Formula, Space group, Case, Theory, Remark, Result
TiMn6Al3As3, P-6m2, -, PET-OMat-S (machine-learned potential), without LO-TO splitting, top zone-centre optical mode 430 1/cm
Ni8GeSi7, Pm, -1.5% biaxial strain in the (100) plane, r2SCAN meta-GGA, -, volume per atom 12 Å^3/atom